At the HISS level, NaCrHfTe4 (Cm) (spins alternating (110) planes) shows a net magnetization of 0.0 μB per atom.